DFT results

Formula & Case & Method & Remark & Result \\
\hline
aqueous oxidation of the Si-Si bond of Si(OSiH3)2(SiH3)-SiH3 (a cluster model of silicon under its native oxide) by HO2⁻ & 3 further explicit waters, etchant at 1 mol/L, multistep oxidation & r2SCAN-D4/SMD//B3LYP-D4 & this method missed its lab check & free energy of the pre-reaction complex with respect to the isolated reactants at 25 °C 18.2 kJ/mol; ΔG(INT) vs. separated reactants (adduct, 25 °C) -10.3 kJ/mol; Gibbs free energy change from the free reactants to the second transition state (Si–O bond forms as the Si–Si and O–O bonds break) at 25 °C -18.8 kJ/mol; Gibbs energy ΔG of the post-reactive complex relative to the reactants at infinite separation (25 °C) -548.9 kJ/mol \\
aqueous-phase Ge–O bond scission in the GeO$_{2}$ cluster model Ge(OH)$_{3}$-OGe(OH)$_{3}$ by CH3COOH & 3 further explicit waters, etchant at 1 mol/L, associative path & LC-ωPBE-D3(BJ)/SMD//B3LYP-D4 & this method missed its lab check & free energy of the pre-reaction complex with respect to the isolated reactants at 25 °C 12.3 kJ/mol; Gibbs free energy change at 25 °C from the separated reactants to transition state 1 (Ge-O bond-forming step) 49.8 kJ/mol; Gibbs energy change from the separated reactants to the first intermediate (adduct) at 25 °C 32.4 kJ/mol; ΔG of TS2 vs. separated reactants (H transfer, 25 °C) 35.8 kJ/mol; G(INT2, adduct) − G(separated reactants) at 25 °C 36.6 kJ/mol; G(TS3, Ge-O breaking) − ΣG(isolated reactants) at 25 °C 50.4 kJ/mol \\
the aqueous cleavage of the Ge-Si bond of GeH2(SiH3)-SiH3 (a cluster model of SiGe) by water & 3 further explicit waters, in pure water, direct path with no adduct & ωB97M-V/SMD//B3LYP-D4 & this method missed its lab check & free energy of the pre-reaction complex with respect to the isolated reactants at 25 °C 21.7 kJ/mol; ΔG(TS1) vs. separated reactants (Ge-O forms, Ge-Si breaks, 25 °C) 194.4 kJ/mol; Gibbs free energy change from the separated reactants to the bond-cleaved intermediate bearing a new group on the central atom at 25 °C 185.9 kJ/mol; Gibbs energy ΔG of the post-reactive complex relative to the reactants at infinite separation (25 °C) 26.3 kJ/mol \\
aqueous cleavage of the Si-C bond of Si(OH)2-CH2 in the ring Si(OH)2CH2(SiH2CH2)2 (a cluster model of SiC or SiCO) by F⁻ & 3 further explicit waters, etchant at 1 mol/L, associative path & ωB97M-V/C-PCM//B3LYP-D4 & this method missed its lab check & free energy of the pre-reaction complex with respect to the isolated reactants at 25 °C 17.0 kJ/mol; Gibbs free energy change at 25 °C from the separated reactants to transition state 1 (Si-F bond-forming step) 64.3 kJ/mol; ΔG(INT) vs. separated reactants (adduct, 25 °C) 55.7 kJ/mol; free energy of the second transition state (Si–C bond breaking and hydrogen transfer) relative to the isolated reactants at 25 °C 136.4 kJ/mol; Gibbs energy ΔG of the post-reactive complex relative to the reactants at infinite separation (25 °C) -51.9 kJ/mol \\